Simulation summary

With DFT-PBEsol, we obtain for the (010) surface of Ag2ZnIn2S5 (Cm) (6.0 Å thick) (remark: doubtful: the gap is so narrow that the bands may be crossed or inverted) a calculated band gap of 0.10 eV. Calculations on NbNiAs (Pnma) with DFT-HSE06 yield a calculated band gap of 0.00 eV. With HISS, we obtain for the (110) surface of Mg4ZnSn3 (P4/mmm) (9.1 Å thick) a calculated band gap of 0.00 eV. With HISS, we obtain for the (100) surface of Hf3Al2 (P42/mnm) (11.2 Å thick) a calculated band gap of 0.00 eV.